First-principles data

monoclinic intermetallic Ti2AgAu (P2/m), SL with (m, n) = (2, 2) | hybrid DFT (HSE06) | volume: 17 Å³/atom
monoclinic TaMoVCrC2 (Pm), SL with (m, n) = (2, 2) | PET-OMat-S (machine-learned potential) | volume: 12 Å³/atom
tetragonal intermetallic NbW2Al (P4/mmm) | DFT (r2SCAN) | volume: 16 Å³/atom
orthorhombic intermetallic Mg2La3Ga (Cmmm) | DFT (PBEsol) | volume: 28 Å³/atom